With r2SCAN, we obtain for hexagonal Fe4SbSn (space group P-62m) a shear modulus of 35 GPa and a Young's modulus of 85 GPa.